First-principles data

PBE predicts that ScInSn in F-43m, #216 has an electronic DOS in a window of about ±0.2 eV centered on the Fermi energy of 1.049 states/eV per atom and an avg. Fermi velocity vF of 3.965 10⁵ m/s.
r2SCAN predicts that InGa3N3As in Amm2, #38 has a formation energy per atom of -0.28 eV per atom.
PBEsol gives Au2CoIn in P3m1 (on the lattice of Au2AgIn) an electronic DOS in a window of about ±0.2 eV centered on the Fermi energy of 0.945 states/eV per atom, an avg. Fermi velocity vF of 2.697 10⁵ m/s, a degree of spin polarisation around EF of -69.14 %, a maximum local spin moment of 1.689 μ_B, a direction-averaged ωp of 5.018 eV and a ħω_p,ab of 5.148 eV.
PBEsol predicts that La2MgSnO6 in P4/mmm, #123 has a unit-cell parameter a of 3.971 angstrom, a unit-cell edge length c of 8.015 angstrom, a ρ_calc of 6.790 g cm⁻³ and a mean nearest-neighbour distance of 2.119 angstrom.
r2SCAN gives Co3Te4 in Fd-3m, #227 ((001) in-plane biaxial strain of +3%, no out-of-plane cell relaxation) a calculated band gap of 0.00 eV.
PBE gives TiW in Cmmm (+3% uniaxial strain along [010]) a lowest optical phonon frequency at Γ (imaginary shown as negative) of 147.2 cm^-1.
SevenNet-l3i5 (machine-learned potential) gives MoNb2N3 in C2/m, #12 (remark: doubtful: it relaxed to a cell whose proportions differ from the given one's by over 8%; without LO-TO splitting) an ω_max(Γ) of 581 cm^-1.
HSE06@PBE predicts that CuAu-ordered GaAlAs2 in P-4m2, #115 ((001) in-plane biaxial strain of -1.5%, no out-of-plane cell relaxation) has a calculated minimum direct band gap of 1.780 eV.
mBJ+SOC predicts that wurtzite InN has a calculated minimum direct band gap of 0.709 eV. In the lab, InN (P63mc) shows a band gap of 0.7 eV (300 K, direct).
HSE06 gives CuPt-ordered InGaAs2 in R3m, #160 (biaxial ε∥ = -1%, (0001) plane) a calculated band gap of 0.24 eV. When Ga0.5In0.5As (alloy) is measured, the band gap is 0.8 eV (polycrystal, 100 K, direct, n = 5e16 to 2.5e18 cm-3, photoconductivity).
PBEsol+SOC predicts that CuSbSe2 in R-3m has an electronic DOS in a window of about ±0.2 eV centered on the Fermi energy of 0.247 states/eV per atom and an avg. Fermi velocity vF of 6.374 10⁵ m/s.
LDA gives RuAl2 in I4/mmm, #139 (at a pressure of 10 GPa) (remark: without LO-TO splitting) an ω_max(Γ) of 483 cm^-1.